Q: What does r²SCAN with HSE06 band edges give for Li on Be's site in BeCN2 [I-42d] (remark: further charges may be stable)?
A: The emission FWHM at 300 K for electron capture in charge state 0 is 0.67 eV.

Q: What does r²SCAN with HSE06 band edges give for a H interstitial defect (Hᵢ) in ordered ZnSe₀.₈S₀.₂ [R3m] (in the growth that favours it most)?
A: The defect formation energy of the +1 charge state for E_F at the valence band edge is 0.75 eV, the defect formation energy of the 0 charge state for E_F at the valence band edge is 2.88 eV and the defect formation energy of the -1 charge state for E_F at the valence band edge is 3.84 eV.

Q: What does HSE06 hybrid DFT give for the (21-30) surface of gamma-MnS [P63mc] (ending in MnS over MnS, from the bulk band edges)?
A: The CBM depth below vacuum is 2.96 eV.

Task: estimate the r²SCAN+U result for 2H-AgCoO₂ (10-11) [P6₃/mmc] (terminated by a half-occupied layer of Co, with O beneath).
Answer: surface energy γ 1.69 J/m2

Task: estimate the HSE06 hybrid DFT result for the H–H complex (Hᵢ–Hᵢ) in alpha-Al₂O₃.
Answer: metastable (2+/+) thermodynamic transition level above the valence band edge 6.32 eV, metastable (2+/+) thermodynamic transition level below the conduction band edge 1.78 eV, metastable (+/0) thermodynamic transition level above the valence band edge 1.92 eV, metastable (+/0) thermodynamic transition level below the conduction band edge 6.19 eV, metastable (-/2-) thermodynamic transition level above the valence band edge 5.17 eV and metastable (-/2-) thermodynamic transition level below the conduction band edge 2.94 eV

Q: What does HSE06 hybrid DFT give for substitutional N on the O site (NO) in double perovskite Ba₂MgWO₆?
A: The (0/-) thermodynamic transition level above the valence band edge is 1.57 eV and the (0/-) thermodynamic transition level below the conduction band edge is 2.75 eV.

Q: What does r2SCAN meta-GGA give for TiFeRhGa (110) [F-43m] (TiFeRhGa-terminated, with TiFeRhGa beneath)?
A: The shift of the outer Ga atoms toward the vacuum, relative to the slab midplane is 0.14 Å, the shift of the outer Fe atoms toward the vacuum, relative to the slab midplane is 0.05 Å, the shift of the outer Rh atoms toward the vacuum, relative to the slab midplane is -0.06 Å and the shift of the outer Ti atoms toward the vacuum, relative to the slab midplane is -0.04 Å.

Q: What does r²SCAN+rVV10 with HSE06 band edges give for the Ac vacancy (VAc) in AcCl₃ [P6₃/m] (in the growth that favours it most) (remark: further charges may be stable)?
A: The defect formation energy of the +3 charge state for E_F at the valence band edge is 3.63 eV, the defect formation energy of the +2 charge state for E_F at the valence band edge is 4.04 eV, the defect formation energy of the +1 charge state for E_F at the valence band edge is 4.57 eV, the defect formation energy of the 0 charge state for E_F at the valence band edge is 5.99 eV, the defect formation energy of the -1 charge state for E_F at the valence band edge is 7.29 eV and the defect formation energy of the -2 charge state for E_F at the valence band edge is 8.69 eV.

Task: estimate the HSE06 hybrid DFT result for the (100) surface of alpha-BaZn2As2 [Pnma] (ending in half a plane of Ba over As, Zn, Zn, As, As, Zn, Zn, As, 2 Ba and As, from the bulk band edges).
Answer: ionization energy 2.74 eV

Q: What does r²SCAN with HSE06 band edges give for substitutional Al on the Ti site (AlTi) in Ga₄TiO₈ [C2/m] (remark: further charges may be stable)?
A: The (0/-) thermodynamic transition level above the valence band edge is 1.37 eV and the (0/-) thermodynamic transition level below the conduction band edge is 2.89 eV.

Task: estimate the r²SCAN+rVV10 with HSE06 band edges result for the N vacancy (VN) in C₃H₁₂NNaO₈P₂ [P-1] (in equilibrium with the phases into which the crystal would decompose) (remark: further charges may be stable).
Answer: formation energy for E_F in the middle of the band gap 0.22 eV

Task: estimate the HSE06 hybrid DFT result for interstitial H in Bi2P4O13 [C2/c].
Answer: (+/-) thermodynamic transition level above the valence band edge 4.06 eV and (+/-) thermodynamic transition level below the conduction band edge 2.27 eV